DFT results

At the DFT-HSE06 level, Ba2Pt2Al(10-10) surface in R-3m (t_film = 6.3 Å) shows a work function of 2.86 eV.

At the DFT-PBEsol level, the (001) surface of CuPdBiSe3 in P212121 (20.0 Å film) shows an electron affinity of 4.72 eV.